Within r2SCAN, Be2C [Fm-3m] is found to have a magnetic moment of 0.00 μB/atom.